DFT results

Task: estimate the AM05 result for O<sub>4</sub>TiV [C2/m, #12].
Answer: net spin moment 0.17 μB per atom

Q: What does OFR2 give for Co<sub>6</sub>FeHf<sub>2</sub> [C2/m, #12]?
A: The net spin moment is 1.03 μB per atom.

Q: What does r²SCAN give for the (11-20) surface of AgCo<sub>3</sub>Ir<sub>2</sub> [P3m1, #156] (film thickness 8.0 Å)?
A: The net spin moment is 1.19 μB per atom.

Task: estimate the GGA-PBEsol result for Co<sub>2</sub>Ni<sub>3</sub>Pt<sub>2</sub> [R3m, #160].
Answer: net spin moment 0.84 μB per atom

Q: What does GGA-PBEsol give for Co<sub>2</sub>Ga<sub>2</sub>IrMn<sub>2</sub>Ni [P-4m2, #115]?
A: The net spin moment is 1.11 μB per atom.

Task: estimate the GGA-PBEsol result for a (100) film of Ca2CuFeO3S (about 8 Å thick, with Mn for the outermost Fe).
Answer: net spin moment 0.48 μB per atom

Task: estimate the HSEsol result for the (11-20) surface of FeLa [R-3m, #166] (film thickness 5.9 Å) (remark: doubtful: the result may owe much to the strain of another method's geometry).
Answer: net spin moment 0.72 μB per atom

Q: What does r²SCAN give for the (10-10) surface of Fe5Sn [P-3m1] (14.2 Å film)?
A: The net spin moment is 2.25 μB per atom.